| crystal | symmetry | system | method | remark | result |
|---|---|---|---|---|---|
| cubic SrTiO₃ | - | Pd incorporated on the Sr sublattice | DD-RSH-CAM | - | highest stable charge 2 e; lowest stable charge -2 e |
| clausthalite (PbSe) | - | Sb incorporated on the Pb sublattice | HSE06 hybrid DFT | a further charge may be stable; this method missed its lab check | highest stable charge 1 e; lowest stable charge 0.00 e |
| tetragonal BaTiO₃ | - | Y incorporated on the Ti sublattice | DD-RSH-CAM | the perfect host is probably unstable at 0 K; the carriers may be the host's own; a charge may not be stable; this method missed its lab check | highest stable charge 1 e |
| MgZn₇Se₈ | F4̄3m | H incorporated on the Se sublattice, an ordered alloy, on the 16e site with 3 Zn + 1 Mg neighbours at a mean 2.47 Å | r²SCAN with HSE06 band edges | this method missed its lab check | highest stable charge 1 e; lowest stable charge -1 e |
| InAl7N8 | Cm | Pd on Al's site, an ordered alloy, on the 2a site with 4 N neighbours at a mean 1.91 Å | HSE06 hybrid DFT | - | highest stable charge 1 e; lowest stable charge -3 e |
| BiSbTe₃ | P2/m | C incorporated on the Bi sublattice, an ordered alloy | r²SCAN+rVV10 with HSE06 band edges | this method missed its lab check | highest stable charge 1 e; lowest stable charge -1 e |
| GaAlSb₂ | P4̄m2 | Mo interstitial, an ordered alloy | HSE06 hybrid DFT | a lower state may be missing; a charge may not be stable; this method missed its lab check | highest stable charge 2 e |
| Mg₃CdTe₄ | P4̄3m | Ta incorporated on the Mg sublattice, an ordered alloy | HSE06 hybrid DFT | a charge may not be stable | highest stable charge 3 e; lowest stable charge -1 e |
| cubic Sc₂O₃ | - | vanadium incorporated on the Sc sublattice, on the 24d site with 6 O neighbours at a mean 2.12 Å | r²SCAN with HSE06 band edges | a further charge may be stable; this method missed its lab check | highest stable charge 2 e; lowest stable charge -1 e |
| InAl3P4 | P-43m | Ir on Al's site, an ordered alloy | DD-RSH-CAM | - | highest stable charge 2 e |
| YAl₃N₄ | Cm | Re incorporated on the Al sublattice, an ordered alloy, on the 2a site with 4 N neighbours at a mean 1.96 Å | DD-RSH-CAM | a further charge may be stable | highest stable charge 4 e |
| luzonite Ga3AlAs4 | P-43m | P on Al's site, an ordered alloy | r²SCAN with HSE06 band edges | - | highest stable charge 2 e |